formula & symmetry & functional & result \\
\hline
protactinium ruthenium hydride PaRuH$_{3}$ & No. 63 & DFT (r2SCAN) & ρ$_{calc}$ 10.89 g/cm³; E$_{hull}$ (compound itself excluded from the hull) 0 meV/atom; E$_{coh}$ 4.33 eV per atom; N(E$_{F}$) 0.53 per eV per atom \\
CsEuGeS$_{4}$ & No. 4 & r²SCAN+rVV10 & E$_{f}$ -1.4 eV per atom \\